Computed values

## the reaction HBr* → Br* + H* on Si-terminated tetragonal WSi2(112) precovered with 6.4 Br per nm², 1.24 nm² cell
harmonic transition-state theory on optB88-vdW//rev-vdW-DF2 results
remark: the same calculation in rev-vdW-DF2 missed its lab check on clean surfaces' barriers; the layer has a lower arrangement that the search missed; the surface itself rearranges
log10 of the reactive sticking probability at 300 °C, assuming no blocking by the layer: -3.3

## HCOOH(ads) → HCOO(ads) + H(ads) on Ru(10-15) at a C2H5 precoverage of 5.9 nm⁻², supercell area of 1.35 nm²
harmonic transition-state theory on rev-vdW-DF2 results
remark: this method missed its lab check on clean surfaces' barriers; the layer has a lower arrangement that the search missed; the layer rearranges into a higher form than its reference, and a lower one may exist; the search may have missed a lower arrangement of the layer; any barrier to entering the layer is left out
log10 of the reactive sticking probability at 300 °C, assuming no blocking by the layer: -0.7

## reaction RuO4* → RuO3* + O* on Ru/Si-terminated CsCl-type RuSi(110) with 7.2 CH3 per nm² preadsorbed, supercell area of 0.97 nm²
harmonic transition-state theory on r2SCAN+rVV10//rev-vdW-DF2 results
remark: the same calculation in rev-vdW-DF2 missed its lab check on clean surfaces' barriers; the surface itself rearranges; no saddle, and the path may rise further; may be too fast, as any rise to the separated fragments isn't counted
log10 of the reactive sticking probability at 300 °C, assuming no blocking by the layer: 0.0

## cleavage of Si3H8* into SiH3SiH2SiH2* + H* on a CoSi2(111) slab terminated by Si and pre-covered by 3.4 acac per nm², 1.49 nm² cell, acac: acetylacetonate
harmonic transition-state theory on RPBE//rev-vdW-DF2 results
remark: the layer has a lower arrangement that the search missed
log10 of the reactive sticking probability at 300 °C, assuming no blocking by the layer: -28.8

## the reaction HCOOH* → COOH* + H* on Rh(111) precovered with 1.3 hfac per nm², 1.57 nm² cell, hfac: hexafluoroacetylacetonate
harmonic transition-state theory on r2SCAN+rVV10//rev-vdW-DF2 results
remark: the same calculation in rev-vdW-DF2 missed its lab check on clean surfaces' barriers; any barrier to entering the layer is left out; the slab's lower magnetic state isn't used
log10 of the reactive sticking probability at 300 °C, assuming no blocking by the layer: 0.0

## Mo(CH2CHCHCH2)3(ads) → Mo(CH2CHCHCH2)2(CH2CHCCH2)(ads) + H(ads) on Mo(110) at a NH precoverage of 9.1 nm⁻², supercell area of 1.75 nm²
harmonic transition-state theory on optB88-vdW//rev-vdW-DF2 results
remark: the same calculation in rev-vdW-DF2 missed its lab check on clean surfaces' barriers; the layer has a lower arrangement that the search missed; any barrier to entering the layer is left out; may be too fast, as any rise to the separated fragments isn't counted
log10 of the reactive sticking probability at 300 °C, assuming no blocking by the layer: 0.0

## reaction Ni(CO)4* → Ni(CO)3* + CO* on the Al/Ni termination of NiAl(110) precovered by CH3CH(CH2)CH3 at 2.1 per nm², supercell area of 0.94 nm²
harmonic transition-state theory on rev-vdW-DF2 results
remark: this method missed its lab check on clean surfaces' barriers; no saddle, as the path falls straight to the products; may be too fast, as any rise to the separated fragments isn't counted
log10 of the reactive sticking probability at 300 °C, assuming no blocking by the layer: 0.0

## reaction Ir(C2H4)2(acac)* → Ir(C2H4)(acac)* + C2H4* on Ir(111) precovered with 15.5 Zn per nm², 1.61 nm² cell, acac: acetylacetonate
harmonic transition-state theory on RPBE//rev-vdW-DF2 results
remark: may be too fast, as any rise to the separated fragments isn't counted
log10 of the probability of reaction per surface impingement from the gas at 300 °C: -20.8

## reaction SiH3N(CH3)2* → SiH2N(CH3)2* + H* on Ni-terminated δ-Ni2Si(100) (axes b < a < c) precovered with 2.9 PF3 per nm², supercell area of 1.05 nm²
harmonic transition-state theory on r2SCAN+rVV10//rev-vdW-DF2 results
remark: the same calculation in rev-vdW-DF2 missed its lab check on clean surfaces' barriers; the layer rearranges into a higher form than its reference, and a lower one may exist; may be too fast, as any rise to the separated fragments isn't counted
log10 of the reactive sticking probability at 300 °C, assuming no blocking by the layer: 0.0

## AlH(CH3)2(a) → Al(CH3)2(a) + H(a) on Al-terminated Al3Ta(110) predosed to a coverage of 7.2 Br atoms/nm², supercell area of 1.4 nm²
harmonic transition-state theory on r2SCAN+rVV10//rev-vdW-DF2 results
remark: the same calculation in rev-vdW-DF2 missed its lab check on clean surfaces' barriers; the layer has a lower arrangement that the search missed; the barrier may be too high, as the path starts above the reactants' lowest state; the saddle has no imaginary mode on a rigid slab; the surface itself rearranges; counts from the reactant's rearranged layer; the top may be too high, as its layer is in a higher form than the reactant's; may include a further rebuilding of the surface; any barrier to entering the layer is left out
log10 of the reactive sticking probability at 300 °C, assuming no blocking by the layer: -4.4

## the reaction Sc(MeCp)3* → Sc(cyclo[C(CH2)CHCHCHCH])(MeCp)2* + H* on Al/Sc-terminated Al3Sc(111) precovered with 2.5 CH3CH(CH2)CH3 per nm², 2.03 nm² cell
harmonic transition-state theory on r2SCAN+rVV10//rev-vdW-DF2 results
remark: the same calculation in rev-vdW-DF2 missed its lab check on clean surfaces' barriers; the surface itself rearranges; the layer rearranges into a higher form than its reference, and a lower one may exist; any barrier to entering the layer is left out; may be too fast, as any rise to the separated fragments isn't counted
log10 of the reactive sticking probability at 300 °C, assuming no blocking by the layer: -4.2

## reaction NiCp(NO)* → Ni(Cp)* + NO* on Si-terminated NiSi2(111) precovered with 7.8 Cl per nm², supercell area of 1.15 nm²
harmonic transition-state theory on rev-vdW-DF2 results
remark: this method missed its lab check on clean surfaces' barriers; the surface itself rearranges; the layer rearranges into a higher form than its reference, and a lower one may exist; any barrier to entering the layer is left out; only an estimate, as no saddle converged; may be too fast, as any rise to the separated fragments isn't counted
log10 of the reactive sticking probability at 300 °C, assuming no blocking by the layer: -12.0

## AlI3* → AlI2* + I* step on Al-terminated Al3Ti(110) at a N(CH3)2 precoverage of 3.6 nm⁻², supercell area of 1.4 nm²
harmonic transition-state theory on RPBE//rev-vdW-DF2 results
remark: the barrier may be too high, as the path starts above the reactants' lowest state; the saddle has no imaginary mode on a rigid slab; the layer rearranges into a higher form than its reference, and a lower one may exist; may be too fast, as any rise to the separated fragments isn't counted
log10 of the reactive sticking probability at 300 °C, assuming no blocking by the layer: -21.1

## the reaction SiH3N(CH3)2* → N(CH3)2* + SiH3* on Si-terminated NbSi2(10-12) precovered with 5.2 I per nm², 1.53 nm² cell
harmonic transition-state theory on rev-vdW-DF2 results
remark: this method missed its lab check on clean surfaces' barriers; the layer rearranges into a higher form than its reference, and a lower one may exist; may be too fast, as any rise to the separated fragments isn't counted; further bonds break past the saddle
log10 of the reactive sticking probability at 300 °C, assuming no blocking by the layer: -12.6

## reaction Cu(P(CH3)3)(Cp)* → Cu(cyclo[CCHCHCHCH])(P(CH3)3)* + H* on Al-terminated θ-CuAl2(001) precovered with 2.7 CH3CH(CH2)CH3 per nm², supercell area of 1.83 nm²
harmonic transition-state theory on optB88-vdW//rev-vdW-DF2 results
remark: the same calculation in rev-vdW-DF2 missed its lab check on clean surfaces' barriers; the barrier may be far too high, as the path may not begin at the reactant's lowest pose; the surface itself rearranges; the search may have missed a lower arrangement of the layer; may be too fast, as any rise to the separated fragments isn't counted
log10 of the reactive sticking probability at 300 °C, assuming no blocking by the layer: 0.0

## H loss from SiH3Cl* to give SiH2Cl* and H* on the Si-terminated (112) facet of tetragonal-phase MoSi2 already carrying 8.1 Cl adatoms per nm², supercell area of 1.24 nm²
harmonic transition-state theory on RPBE//rev-vdW-DF2 results
remark: the layer has a lower arrangement that the search missed; the surface itself rearranges; the layer rearranges into a higher form than its reference, and a lower one may exist; may include a further rebuilding of the surface
log10 of the reactive sticking probability at 300 °C, assuming no blocking by the layer: -26.2